First-principles data

CrSbS (space group P2$_1$3, No. 198) by r²SCAN => Pugh's ductility index (B/G) 1.49, longitudinal wave velocity 5.21 km s⁻¹, transverse speed of sound 3.10 km s⁻¹, average acoustic velocity 3.43 km s⁻¹, Debye temperature 376 K, lower limit of lattice thermal conductivity 0.86 W m⁻¹ K⁻¹
Ag3InF7 (space group Cm) by r²SCAN => Pugh's ductility index (B/G) 4.48, longitudinal wave velocity 3.69 km s⁻¹, transverse speed of sound 1.53 km s⁻¹, average acoustic velocity 1.73 km s⁻¹, Debye temperature 212 K, lower limit of lattice thermal conductivity 0.64 W m⁻¹ K⁻¹
MgAgAl3 (space group P21/m) by r²SCAN (remark: metallic, and in good metals electrons carry most of the heat) => Pugh's ductility index (B/G) 2.21, longitudinal wave velocity 5.45 km s⁻¹, transverse speed of sound 2.90 km s⁻¹, average acoustic velocity 3.24 km s⁻¹, Debye temperature 368 K, lower limit of lattice thermal conductivity 0.91 W m⁻¹ K⁻¹
YVS3 (space group Pnma) by r²SCAN => Pugh's ductility index (B/G) 2.11, longitudinal wave velocity 6.01 km s⁻¹, transverse speed of sound 3.24 km s⁻¹, average acoustic velocity 3.62 km s⁻¹, Debye temperature 401 K, lower limit of lattice thermal conductivity 0.97 W m⁻¹ K⁻¹
Y8PtIn2 (space group C2/m) by r²SCAN (remark: metallic, and in good metals electrons carry most of the heat) => Pugh's ductility index (B/G) 2.53, longitudinal wave velocity 3.72 km s⁻¹, transverse speed of sound 1.89 km s⁻¹, average acoustic velocity 2.12 km s⁻¹, Debye temperature 206 K, lower limit of lattice thermal conductivity 0.44 W m⁻¹ K⁻¹
AlSiO$_3$(OH) phase Egg by r²SCAN => Pugh's ductility index (B/G) 1.21, longitudinal wave velocity 8.91 km s⁻¹, transverse speed of sound 5.58 km s⁻¹, average acoustic velocity 6.15 km s⁻¹, Debye temperature 927 K, lower limit of lattice thermal conductivity 2.9 W m⁻¹ K⁻¹
Y$_2$Cu$_4$GaGe$_3$ (space group P$\bar{4}$m2, No. 115) by r²SCAN (remark: metallic, and in good metals electrons carry most of the heat) => Pugh's ductility index (B/G) 2.16, longitudinal wave velocity 4.96 km s⁻¹, transverse speed of sound 2.65 km s⁻¹, average acoustic velocity 2.96 km s⁻¹, Debye temperature 345 K, lower limit of lattice thermal conductivity 0.88 W m⁻¹ K⁻¹
La$_3$YCu$_2$O$_8$ (space group P4mm, No. 99) by r²SCAN => Pugh's ductility index (B/G) 2.36, longitudinal wave velocity 5.88 km s⁻¹, transverse speed of sound 3.06 km s⁻¹, average acoustic velocity 3.42 km s⁻¹, Debye temperature 425 K, lower limit of lattice thermal conductivity 1.2 W m⁻¹ K⁻¹
MnRhO4 (space group P21/c) by r²SCAN+U => Pugh's ductility index (B/G) 2.20, longitudinal wave velocity 7.80 km s⁻¹, transverse speed of sound 4.15 km s⁻¹, average acoustic velocity 4.63 km s⁻¹, Debye temperature 644 K, lower limit of lattice thermal conductivity 2.0 W m⁻¹ K⁻¹
MnCo$_5$ (space group P4/mmm, No. 123) by r²SCAN (remark: metallic, and in good metals electrons carry most of the heat) => Pugh's ductility index (B/G) 1.77, longitudinal wave velocity 6.18 km s⁻¹, transverse speed of sound 3.51 km s⁻¹, average acoustic velocity 3.90 km s⁻¹, Debye temperature 517 K, lower limit of lattice thermal conductivity 1.5 W m⁻¹ K⁻¹
ScRuCuZn (space group Pmmm, No. 47) by r²SCAN (remark: metallic, and in good metals electrons carry most of the heat) => Pugh's ductility index (B/G) 2.43, longitudinal wave velocity 5.30 km s⁻¹, transverse speed of sound 2.73 km s⁻¹, average acoustic velocity 3.06 km s⁻¹, Debye temperature 374 K, lower limit of lattice thermal conductivity 1.0 W m⁻¹ K⁻¹
ScZr$_4$S$_8$ (space group R$\bar{3}$m, No. 166) by r²SCAN (remark: metallic, and in good metals electrons carry most of the heat) => Pugh's ductility index (B/G) 1.47, longitudinal wave velocity 5.62 km s⁻¹, transverse speed of sound 3.35 km s⁻¹, average acoustic velocity 3.71 km s⁻¹, Debye temperature 398 K, lower limit of lattice thermal conductivity 0.89 W m⁻¹ K⁻¹
ZrTaMn$_2$ (space group P4/mmm, No. 123) by r²SCAN (remark: metallic, and in good metals electrons carry most of the heat) => Pugh's ductility index (B/G) 2.37, longitudinal wave velocity 5.31 km s⁻¹, transverse speed of sound 2.76 km s⁻¹, average acoustic velocity 3.09 km s⁻¹, Debye temperature 372 K, lower limit of lattice thermal conductivity 0.99 W m⁻¹ K⁻¹
LuCu$_3$Fe$_4$O$_{12}$ (space group Im$\bar{3}$, No. 204) by r²SCAN+U => Pugh's ductility index (B/G) 2.12, longitudinal wave velocity 7.29 km s⁻¹, transverse speed of sound 3.92 km s⁻¹, average acoustic velocity 4.38 km s⁻¹, Debye temperature 606 K, lower limit of lattice thermal conductivity 1.8 W m⁻¹ K⁻¹
Hf3Pd2In3 (space group P-62m) by r²SCAN (remark: metallic, and in good metals electrons carry most of the heat) => Pugh's ductility index (B/G) 2.51, longitudinal wave velocity 4.11 km s⁻¹, transverse speed of sound 2.10 km s⁻¹, average acoustic velocity 2.35 km s⁻¹, Debye temperature 258 K, lower limit of lattice thermal conductivity 0.63 W m⁻¹ K⁻¹
TiPt (space group Pnma, No. 62) by r²SCAN (remark: metallic, and in good metals electrons carry most of the heat) => Pugh's ductility index (B/G) 3.09, longitudinal wave velocity 4.62 km s⁻¹, transverse speed of sound 2.20 km s⁻¹, average acoustic velocity 2.47 km s⁻¹, Debye temperature 291 K, lower limit of lattice thermal conductivity 0.79 W m⁻¹ K⁻¹